formula; space group; method; remark; result; experiment
NiVOF5; P-1; r2SCAN+U+rVV10; -; computed lowest direct bandgap 2.35 eV; -
ScOF; No. 57; HSE06; -; "computed lowest direct bandgap 6.35 eV; crystallographic density Dx 3.85 g/cm^3; formation energy with respect to competing phases 15 meV/atom"; -
RbV2Br7; No. 141; r2SCAN+U+rVV10; -; computed lowest direct bandgap 0.98 eV; -
CaFeO3; No. 14; HSE06; -; "computed lowest direct bandgap 1.55 eV; crystallographic density Dx 4.51 g/cm^3"; -
LiCaN; No. 62; HSE06; -; computed lowest direct bandgap 2.44 eV; -
Li2ZnAl2S5; No. 33; r2SCAN; -; computed lowest direct bandgap 4.11 eV; -
matlockite-type SrBrF; -; HSE06; -; computed lowest direct bandgap 6.46 eV; -
K2SiO3; No. 63; HSE06; -; "computed lowest direct bandgap 5.57 eV; crystallographic density Dx 2.55 g/cm^3; formation energy with respect to competing phases 12 meV/atom"; K2SiO3 (orthorhombic): density 2.417 g/cm³
Ba2LaTaO6; No. 148; HSE06; -; computed lowest direct bandgap 5.27 eV; -
Mg6Pb2Si; No. 71; HSE06; -; computed lowest direct bandgap 0.36 eV; -
Hf2N2Te; No. 42; HSE06; -; computed lowest direct bandgap 1.99 eV; -
β-Na2S2; No. 194; HSE06; -; "computed lowest direct bandgap 2.37 eV; crystallographic density Dx 2.05 g/cm^3; formation energy with respect to competing phases -15 meV/atom"; density 2.05 g/cm³ (β, Li2O2 type)
monoclinic Pr2O3; -; HSE06; 4f levels left out; computed lowest direct bandgap 5.19 eV; -
Cs2NaAlF6; No. 225; r2SCAN0; -; "computed lowest direct bandgap 10.74 eV; crystallographic density Dx 4.56 g/cm^3; formation energy with respect to competing phases 17 meV/atom"; -
Cs2MnCrO4; C2221; PBE; -; computed lowest direct bandgap 0.54 eV; -
LiAg2FeF6; Fm-3m; HSE06; -; "computed lowest direct bandgap 4.33 eV; crystallographic density Dx 5.32 g/cm^3"; -
BaV3S6I2; P321; HSE06; -; computed lowest direct bandgap 0.92 eV; -
Sm2O(O2)2; No. 127; HSE06; 4f levels left out; computed lowest direct bandgap 2.14 eV; -
MnTcO3; P-1; r2SCAN+U; -; computed lowest direct bandgap 1.32 eV; -
Tl2OsCl6; No. 139; r2SCAN+rVV10; -; computed lowest direct bandgap 0.47 eV; -
HeCo2F6; No. 5; r2SCAN+U; -; computed lowest direct bandgap 2.46 eV; -
Mg2VNi3Sb3; No. 44; HSE06; -; computed lowest direct bandgap 0.95 eV; -
Rb2CuSbCl6; Fm-3m; HSE06; -; computed lowest direct bandgap 2.85 eV; -
Na3PaF8; No. 139; HSE06; -; computed lowest direct bandgap 6.66 eV; -
LiAg2IrF6; No. 148; HSE06; -; computed lowest direct bandgap 3.18 eV; -
LiCrO(AsO4); Pc; r2SCAN+U; -; computed lowest direct bandgap 0.81 eV; -
Au(AsF6)F2; No. 2; r2SCAN+rVV10; -; computed lowest direct bandgap 2.43 eV; -
kesterite Cu2ZnSnSe4; No. 82; HSE06; -; "computed lowest direct bandgap 0.88 eV; crystallographic density Dx 5.54 g/cm^3; formation energy with respect to competing phases -15 meV/atom"; band gap 1.0 eV (kesterite, approximate value), density 5.68 g/cm³ (tetragonal, experimental)
FeRhF6; Fm-3m; r2SCAN; -; computed lowest direct bandgap 1.46 eV; -
NaInSe2; No. 166; r2SCANh; -; "computed lowest direct bandgap 2.28 eV; crystallographic density Dx 5.13 g/cm^3; formation energy with respect to competing phases -41 meV/atom"; -
TlSbO2; No. 15; HSE06; -; computed lowest direct bandgap 2.91 eV; -
CsBF4; F-43m; r2SCAN0; -; "computed lowest direct bandgap 10.82 eV; crystallographic density Dx 3.27 g/cm^3; formation energy with respect to competing phases 17 meV/atom"; CsBF4 (barite type, Pnma): density 3.305 g/cm³